DFT results

Q: What does MACE-MPA-0 (machine-learned potential) give for Pd8Ga6SnGe (space group R3)?
A: The ΘD (elastic) is 282.6 K.

Task: estimate the DFT-r2SCAN result for the (11-20) surface of AuBi2Te (space group R-3m) (6.3 Å film).
Answer: mean nearest-neighbor separation 2.903 Å, film thickness measured between the outermost atomic centers 4.502 Å and closest atom–atom distance 2.769 Å

Task: estimate the DD-r2SCANH result for the F_i⁰ defect in Cs2CdNiF6 (space group Fm-3m) (30-atom supercell) (remark: not the ground state).
Answer: calculated maximum bandgap in the neighbourhood of the Fermi energy 4.629 eV, calculated E_gap (HOMO-LUMO) 2.723 eV, total magnetization of the cell 7 μ_B and max. atomic spin moment ms 1.844 μ_B

Q: What does GW (G0W0 from r2SCAN) give for a Ga2AsSb(110) slab (space group I-42d) (thickness t = 4.2 Å)?
A: The calculated band gap is 2.60 eV.
In experiments on bulk GaAs0.5Sb0.5 (alloy, F-43m), the band gap is 0.81 eV.

Task: estimate the DFT-HSE06 result for Mg2Cd2STe3 (space group Cm).
Answer: formation enthalpy -0.88 eV/atom

Task: estimate the DFT-HSE06 result for Cd substituting for Tl (site 2 of 2) in YTl2InBr6 (space group R3) (1 in 6) (remark: doubtful: it includes the strain energy of another functional's geometry).
Answer: energy of substitution 1.61 eV

Task: estimate the vdW-DF3-opt1 result for the (10-10) surface of AuNiBi2 (space group P-3m1) (11.3 Å film) (remark: doubtful: it includes the strain energy of another functional's geometry).
Answer: specific surface energy 0.74 J/m2

Q: What does r2SCAN+SOC give for SnGe3 (space group Cmcm)?
A: The D(E) averaged from about 0.2 eV below to about 0.2 eV above EF is 0.020 states/eV per atom.

Task: estimate the PET-OMat-S (machine-learned potential) result for the Sc_Ta defect (site 1 of 4) in Ta5Nb2MoC8 (space group C2/m) (1 of 10 replaced).
Answer: energy of substitution -0.92 eV

Q: What does PBEsol+D3(BJ) give for a Na3LaCl6(11-20) slab (space group R-3) (thickness t = 7.0 Å)?
A: The calculated band gap is 4.38 eV.

Q: What does optB88-vdW give for ZrSnSe4 (space group Pmn21)?
A: The formation enthalpy is -0.81 eV/atom.

Q: What does DFT (LDA) give for the N_O defect (site 1 of 3) in MgO (space group Ibam) (1 of 24 replaced) (remark: doubtful: it includes the strain energy of another functional's geometry)?
A: The energy of substitution is 5.90 eV.